Simulation summary

compound & space group & system & theory & result \\
\hline
sodium metaniobate & R3m & -0.75% biaxial strain in the (0001) plane & DFT-PBE & strain energy per atom 1.191 meV per atom; mean in-plane stress σ∥ (positive = tensile) -1.942 GPa \\
Ba2TiSnO6 & P4/mmm & +1% uniaxial strain along [001] & PET-MAD-S 1.6 (machine-learned potential) & strain energy per atom 1.040 meV per atom; tension-positive uniaxial stress 2.450 GPa \\